r²SCAN gives Ca2Ni4GaSi3 (P-4m2) an optical absorption per unit volume of a small spherical particle in water between 400 and 700 nm of 28 μm²/μm³ and an optical absorption per unit volume of a small spherical particle in water between 700 and 1350 nm of 5.4 μm²/μm³.
r²SCAN predicts that Sr2CuZn7 (P-4m2) has an optical absorption per unit volume of a small spherical particle in water between 400 and 700 nm of 23 μm²/μm³ and an optical absorption per unit volume of a small spherical particle in water between 700 and 1350 nm of 3.5 μm²/μm³.
r²SCAN gives TaGa (Cmcm) an optical absorption per unit volume of a small spherical particle in water between 400 and 700 nm of 13 μm²/μm³ and an optical absorption per unit volume of a small spherical particle in water between 700 and 1350 nm of 5.0 μm²/μm³.
r²SCAN predicts that ScNi6Zn6 (Immm) has an optical absorption per unit volume of a small spherical particle in water between 400 and 700 nm of 18 μm²/μm³ and an optical absorption per unit volume of a small spherical particle in water between 700 and 1350 nm of 3.7 μm²/μm³.